Simulation summary

We ran r2SCAN meta-GGA on DyTiO₃Cl (C2/m) and found that its electrons per atom (filled shells, Cl 3p) is 5.5 and its band centre from the valence band top (filled shells, Cl 3p) is -1.61 eV.

When Zr₃RhSe (Cmcm) is calculated with r2SCAN meta-GGA, the reflectance (450 nm) is 43 %, the reflectance (550 nm) is 51 %, the reflectance (633 nm) is 53 % and the reflectance (650 nm) is 55 %.

We ran r2SCAN meta-GGA on Na₂Sc₂TcO₆ (C2/m) and found that its electrons per atom (filled shells, Sc 3d) is 1.2, its band centre from the valence band top (filled shells, Sc 3d) is -3.79 eV, its electrons per atom (filled shells, Tc 4d) is 4.8, its band centre from the valence band top (filled shells, Tc 4d) is -3.22 eV, its electrons per atom (filled shells, O 2p) is 5.0 and its band centre from the valence band top (filled shells, O 2p) is -3.33 eV.

We ran r²SCAN+SOC on NiPt2Cu (I4/mmm) and found that its magnetic anisotropy constant is -3.46 MJ/m³, its magnetic anisotropy energy is -1.2 meV per magnetic atom and its spin magnetisation is 0.36 T.